{"compound": "first intermediate in the aqueous cleavage of the Si-O bond of Si(OSiH3)F2-OSiH3 (a cluster model of SiO2) by water", "system": "3 further explicit waters, in pure water, associative path; at this point: adduct", "method": "ωB97M-V/SMD//B3LYP-D4", "Si-O Wiberg bond order (bond to the leaving group)": 0.70, "intrinsic atomic orbital charge on the central Si [e]": 1.97, "intrinsic atomic orbital charge on the leaving O [e]": -1.02}
{"compound": "InGaZnO4 (amorphous)", "system": "H atom (neighbours Zn at 1.66 Å (which has 3 O), Zn at 1.69 Å (3 O); nearest O at 2.62 and 2.89 Å) at interstitial H (charge -1; as H on metal; nearest metals Zn at 1.7 Å, Zn at 1.7 Å, Ga at 2.8 Å, Zn at 3.4 Å and Ga at 3.5 Å)", "method": "r2SCAN meta-GGA", "remark": "such values missed their lab check, which had only other elements; a learned potential made the glass; usually not the lowest form at this charge; includes a lasting rearrangement of the glass", "quadrupole coupling C_Q of ²H [MHz]": 0.062, "field-gradient asymmetry η": 0.45}
{"compound": "intermediate in the aqueous oxidation of the Si-Si bond of Si(OH)3-SiH3 (a cluster model of silicon) by peracetic acid", "system": "3 further explicit waters, etchant at 1 mol/L, multistep oxidation; at this point: adduct", "method": "ωB97M-V/SMD//B3LYP-D4", "Si-Si Wiberg bond order (bond to the leaving group)": 0.83, "intrinsic atomic orbital charge on the central Si [e]": 1.52, "intrinsic atomic orbital charge on the leaving Si [e]": 0.28}
{"compound": "clean Mo(110) surface", "system": "reaction Mo(MeCp)(CO)2(NO) → O* + C8H7MoNO2* (Mo(MeCp)(CO)2(NO) = dicarbonyl(methylcyclopentadienyl)(nitrosyl)molybdenum) at a full inhibitor layer of bis(dimethylamino)dimethylsilane (bound by SiMe2(NMe2)2 → SiC6H17N2* + ½ H2; 2.0 per nm²), surface cell area 1.54 nm², p = 10 Pa", "method": "transition-state theory on r2SCAN+rVV10", "remark": "not checked against measurements; from a constrained structure, not a true saddle; the inhibitors move aside, over an unknown barrier; the top may be a constrained point on the way into the layer; with estimated vibrations", "Arrhenius activation energy of the reaction from the adsorbed state (250 °C) [eV]": 0.47, "log10 of the prefactor of the reaction from the adsorbed state in s⁻¹ (250 °C)": 12.1, "log10 of the rate constant of the reaction from the adsorbed state in s⁻¹ (250 °C)": 7.5, "log10 of the reaction probability per collision (250 °C)": -4.7}
{"compound": "oxygen interstitial (O_i) in a-In-Ga-Zn-O with In:Ga:Zn = 2:1:2", "system": "peroxide site, bond lengths at q = 0: O–Zn 1.94 and 1.95 Å on one end, O–Ga 1.90 Å and O–Zn 2.10 Å on the other, E_F = E_C, μ_O = ½E(O2)", "method": "r2SCAN meta-GGA", "remark": "a learned potential made the glass; not checked against measurements, and a related check on crystals missed; a single hole may be bound too weakly; one site in one model", "formation energy (charge -1) [eV]": 0.41}
{"compound": "the gas-phase dissociative ionization e⁻ + TaO(OH)3 → TaO(OH)2 + OH⁺ + 2 e⁻", "method": "PBE0-D3(BJ)//ωB97X-D3(BJ)", "remark": "not checked against measurements", "thermochemical threshold energy at 0 K [eV]": 18.34}
{"compound": "NH2/NH-terminated amorphous Si3N4 (4.3 NH2/nm², 4.3 NH/nm²)", "system": "MoO2Cl2 adsorbed on a full inhibitor layer of phenol (bound by phenol → C6H5O* + H*; 1.7 per nm²), less one molecule per cell,, 1.16 nm² supercell", "method": "transition-state theory on rev-vdW-DF2//r2SCAN+rVV10", "remark": "not checked against measurements; one patch of a glass that a learned potential made; the slab has a lower form; with estimated vibrations", "Arrhenius activation energy of molecular desorption (400 °C) [eV]": 1.22, "log10 of the rate constant of molecular desorption in s⁻¹ (250 °C)": 6.9, "log10 of the rate constant of molecular desorption in s⁻¹ (400 °C)": 9.5, "log10 of the rate constant of molecular desorption in s⁻¹ (550 °C)": 11.2}
{"compound": "Al (aluminum)", "space_group": "No. 225", "system": "substitutional-interstitial Si-N pair (Si on the Al site), 108-site cell, 1.78 Å separation, no common host neighbours, N with 3 Al neighbours", "method": "r2SCAN meta-GGA", "shortest N-Al distance [Å]": 1.89}
{"compound": "Cu in place of one Ru atom 4.2 Å below the Ru/Si-terminated CsCl-type RuSi(110) surface", "method": "RPBE on rescaled rev-vdW-DF2 geometries", "remark": "the same calculation in rev-vdW-DF2 missed its lab check on pure metals", "substitution energy (Cu taken from solid Cu, Ru returned to solid Ru) [eV]": 2.17}
{"compound": "diamond cubic silicon", "system": "Se on a lattice site, charge +1, spin 1/2, about Td symmetry, nucleus: Si with 4 Si at 2.36 Å, 5.83 Å from the atom with the most spin, mean of 12 alike", "method": "DD-PBE0 on HSE06 geometries", "net spin on the atom (in its Voronoi cell) [electrons]": 0.006}
{"compound": "bare Au(111) surface", "system": "ordered monolayer of the phosphonic acid C4H11O3P (R-PO(OH)2 → RPO3H* + ½ H2, R = butyl), grafting density 3.43 molecules/nm², 1 per simulation cell", "method": "r2SCAN+rVV10 on rev-vdW-DF2 geometries", "remark": "this kind of calculation missed its lab check; such changes were mostly too negative; without the herringbone reconstruction", "change in work function on coating [eV]": -0.67}
{"compound": "Si0.5Ge0.5(100)-(2×1), with one F on each dimer atom", "system": "etch step (*Ge)2(*SiF)GeF + HF(g) → (*Ge)2GeF2 + *SiHF (HF breaking the Ge-Si dimer bond), 1.22 nm² surface cell", "method": "transition-state theory on HSE06-D3(BJ)//r2SCAN+rVV10", "remark": "r2SCAN+rVV10 missed its lab check on barriers; one random arrangement of the alloy", "log10 of the rate of crossing the barrier in s⁻¹ (from the gas at 1 Torr, per free site, 25 °C)": -17.7, "log10 of the rate of crossing the barrier in s⁻¹ (from the gas at 1 Torr, per free site, 250 °C)": -8.8, "log10 of the rate of crossing the barrier in s⁻¹ (from the gas at 1 Torr, per free site, 600 °C)": -3.9, "log10 of the rate constant of crossing the barrier in s⁻¹ (from the adsorbed state, 25 °C)": -12.5, "log10 of the rate constant of crossing the barrier in s⁻¹ (from the adsorbed state, 250 °C)": -1.5, "log10 of the rate constant of crossing the barrier in s⁻¹ (from the adsorbed state, 600 °C)": 4.3}